H$_5$NiSr$_2$(100) (I4mm), 5.2 Å film
functional: PBEsol
electronic DOS in a window of about ±0.2 eV centered on the Fermi energy: 0.328 states/eV per atom

Ca4In2O (I41/amd), (001) surface, 6.8 Å film
functional: r2SCAN
remark: doubtful
electronic DOS in a window of about ±0.2 eV centered on the Fermi energy: 0.725 states/eV per atom

Cu2Al5 (I4/mmm), (110) surface, 9.9 Å film
functional: HSE06
electronic DOS in a window of about ±0.2 eV centered on the Fermi energy: 0.322 states/eV per atom

CScSnZr (P$\bar{6}$m2)
functional: PBEsol
electronic DOS in a window of about ±0.2 eV centered on the Fermi energy: 0.338 states/eV per atom
G$_H$: 81.74 GPa
polycrystalline Young's modulus (Hill): 199.5 GPa
elastic modulus C$_{11}$: 239.6 GPa
elastic modulus C$_{12}$: 63.45 GPa
elastic modulus C$_{13}$: 60.45 GPa

InGa4Bi (P6/mmm), (11-20) surface, 9.5 Å film
functional: PBEsol
remark: doubtful
electronic DOS in a window of about ±0.2 eV centered on the Fermi energy: 0.379 states/eV per atom

Cu$_7$Pd$_3$(100) (C2/m), 12.9 Å film
functional: PBEsol
electronic DOS in a window of about ±0.2 eV centered on the Fermi energy: 0.314 states/eV per atom

InSn2 (I4/mmm), (001) surface, 7.4 Å film
functional: PBEsol
remark: doubtful
electronic DOS in a window of about ±0.2 eV centered on the Fermi energy: 0.695 states/eV per atom

Au$_3$Mg$_2$SnSr$_3$(010) (Amm2), 6.7 Å film
functional: r2SCAN+SOC
electronic DOS in a window of about ±0.2 eV centered on the Fermi energy: 0.557 states/eV per atom

Ir$_2$Ni(001) (Pnma), 3.9 Å film
functional: HSE06
electronic DOS in a window of about ±0.2 eV centered on the Fermi energy: 0.450 states/eV per atom
spin polarization near the Fermi level: -14.51 %
largest single-site spin moment (m$_{max}$): 1.132 μ_B

CoPtNiSi3(11-20) surface (R3m), 7.4 Å film
functional: optB88-vdW
remark: doubtful: the cells may differ in a second way, such as a distortion that only some of them made, so their differences needn't come from the stated change
electronic DOS in a window of about ±0.2 eV centered on the Fermi energy: 0.530 states/eV per atom

GaInLa$_2$(110) (Fm$\bar{3}$m), 8.1 Å film
functional: rev-vdW-DF2
electronic DOS in a window of about ±0.2 eV centered on the Fermi energy: 1.236 states/eV per atom

Sr2Pd2In3 (C2/m), (001) surface, 7.0 Å film
functional: HSE06
remark: doubtful
electronic DOS in a window of about ±0.2 eV centered on the Fermi energy: 0.615 states/eV per atom